Calculated properties

## Ru₂CuAl₆ [C2/m, No. 12], under 10 GPa pressure
SCAN results
near-Fermi-level density of states (DOS, window half-width ≈ 0.2 eV): 0.179 states/eV per atom

## bcc copper
PBEsol results
near-Fermi-level density of states (DOS, window half-width ≈ 0.2 eV): 0.312 states/eV per atom
average band velocity magnitude at EF: 10.67 10⁵ m/s
elastic constant C11: 161.9 GPa
elastic constant C12: 173.6 GPa
elastic constant C44: 120.2 GPa

## Mg₄GaSn₅ [P4/mmm, No. 123]
LDA results
near-Fermi-level density of states (DOS, window half-width ≈ 0.2 eV): 0.421 states/eV per atom

## CrCd₃ [Pm3̄m, No. 221]
PBEsol results
remark: not the ground state
near-Fermi-level density of states (DOS, window half-width ≈ 0.2 eV): 0.566 states/eV per atom
average band velocity magnitude at EF: 6.862 10⁵ m/s
spin polarisation in the vicinity of the Fermi level: -6.92 %
shear modulus (VRH average): 27.28 GPa
VRH-averaged elastic modulus E: 73.03 GPa
elastic constant C11: 93.45 GPa